At the r2SCAN level, a neutral Ca-on-Y antisite in CaYIr2Ga (C2) (35-atom cell) (remark: doubtful: the result may have an error that comes from the set-up or the analysis) shows an avg. 1NN radial relaxation around the defect (+ outward, − inward) of 0.012 Å.

At the PBEsol level, a Mn_{Ag}[0] center in MnAgBr₃ (No. 12) (cell size N_atoms = 30) shows an avg. 1NN radial relaxation around the defect (+ outward, − inward) of -0.110 Å and a largest displacement of a host atom of 0.574 Å.

At the r2SCAN level, a Ge_{Ir}[0] center in IrMgSrGe₂ (No. 119) (cell size N_atoms = 25) shows an avg. 1NN radial relaxation around the defect (+ outward, − inward) of 0.147 Å and a largest displacement of a host atom of 0.150 Å.

At the r2SCAN level, a V_{Cu}[0] center (next to 8 Cu) in AlCu₉NiRu (No. 156) (cell size N_atoms = 36) shows an avg. 1NN radial relaxation around the defect (+ outward, − inward) of -0.169 Å and a largest displacement of a host atom of 0.273 Å.

According to r2SCAN+D3(BJ), a S_{Ti}[0] center (next to 6 S) in Pt₃Ti₂S₅Se₅ (No. 156) (cell size N_atoms = 45) has an avg. 1NN radial relaxation around the defect (+ outward, − inward) of 0.037 Å and a largest displacement of a host atom of 0.250 Å.

According to r2SCAN, a V_{K}[0] center in Au₂KRb₃Sb₂ (No. 6) (cell size N_atoms = 32) has an avg. 1NN radial relaxation around the defect (+ outward, − inward) of -0.027 Å and a largest displacement of a host atom of 0.780 Å.

At the r2SCAN level, a Mg_{Ag}[0] center in AgAu₂Mg₂ (No. 127) (cell size N_atoms = 30) shows an avg. 1NN radial relaxation around the defect (+ outward, − inward) of 0.056 Å and a largest displacement of a host atom of 0.155 Å.

At the r2SCAN level, a neutral S vacancy (4-fold site) in KAuS3 (C2/c) (30-atom cell) shows an avg. 1NN radial relaxation around the defect (+ outward, − inward) of -0.693 Å and a largest displacement of a host atom of 1.129 Å.